First-principles data

Zr2InN (Cmcm) by TASK => computed electronic band gap 0.0 eV
GaAl3N3P (Pm) by PBE0 => computed largest gap near E_F 1.977 eV, computed HOMO-LUMO gap 1.977 eV
Ti2Ru5Al3 (P-1), cadmium substitutional on aluminum (site 1 of 2), 1 in 9 by HSE06 => electronic density of states near the Fermi level (within about 0.4 eV) 0.400 states/eV per atom
MgLa2SiO6 (I4/m) by rMS-RPBEl => V/N 11 Å^3/atom
CrAlF6 (R-3), (11-20) facet, 7.4 Å film by PBEsol+DMFT => largest local d moment surviving at long times in the paramagnet 2.942 Bohr magnetons, largest unscreened (instantaneous) d-shell local moment 3.017 Bohr magnetons
ordered In0.125Ga0.875P0.25As0.75 (Cmm2), antimony substitutional on arsenic (site 3 of 3), 1 in 12 by DD-r2SCANH => computed largest gap near E_F 1.310 eV, computed HOMO-LUMO gap 1.310 eV
TiTaB3 (Cmcm), (001) facet, 10.7 Å film by PBEsol => specific surface energy 4.0 J m⁻²
MgLa2P2 (P4/mbm), (100) facet, 11.5 Å film by HSE06 => work function 3.1 eV
RuCo2Ag (P3m1) by SevenNet-0 (machine-learned potential) => formation enthalpy 0.3 eV atom⁻¹
Ga5BAs6 (Cm) by HSE06 => computed largest gap near E_F 1.075 eV, computed HOMO-LUMO gap 1.075 eV
PtNiCu2 (I4/mmm), zinc substitutional on nickel, 1 in 8 by HISS => electronic density of states near the Fermi level (within about 0.4 eV) 0.404 states/eV per atom
Nb2ZnAl3 (P63/mmc), (10-10) facet, 8.9 Å film by r2SCAN => electronic density of states near the Fermi level (within about 0.2 eV) 0.504 states/eV per atom
ordered In0.2Ga0.4Al0.4Sb (Cm) by r2SCAN => formation enthalpy -0.2 eV atom⁻¹
Ca8Sb5Te (I-4), lead substitutional on antimony (site 1 of 2), 1 in 10 by BEEF-vdW (remark: doubtful: it includes the strain energy of another functional's geometry) => substitution energy 1.5 eV
KCoCl3 (P63/mmc), (10-10) facet, 5.9 Å film by r2SCAN (remark: doubtful: the reference from which the result counts may be unsound) => specific surface energy 0.1 J m⁻²
Zr6O3N (R3) by MACE-MPA-0 (machine-learned potential) => formation enthalpy -2.0 eV atom⁻¹
PdTl2 (I4/mcm), (101) facet, 6.5 Å film by r2SCAN+SOC (remark: doubtful: it includes the strain energy of another functional's geometry) => specific surface energy 0.5 J m⁻²
ScInSe2 (R3m), (11-20) facet, 5.7 Å film by PBEsol => specific surface energy 0.6 J m⁻²
Mg3Au2In (P4/mmm) by OFR2 => formation enthalpy -0.4 eV atom⁻¹
SrMgBiI (R-3m), two-dimensional structure, 2 layers by rVV10 => cleavage energy 0.2 J m⁻²
ordered CsMgZn3As0.5P2.5 (Fmm2) by LDA => directional harmonic mean hole mass ⟨1/m_h*⟩⁻¹ 0.357 m_0
Np (neptunium) (P4/nmm), (100) facet, 4.6 Å film by HSE06 => electronic density of states near the Fermi level (within about 0.2 eV) 1.425 states/eV per atom
BeZn3SeTe3 (Cm) by PBEsol => bulk modulus K 55 GPa
Y8GeAs3Te3 (R-3m), neutral hydrogen in an interstitial position, 30-atom cell, from the pure elements by PBEsol => energy of formation -0.6 eV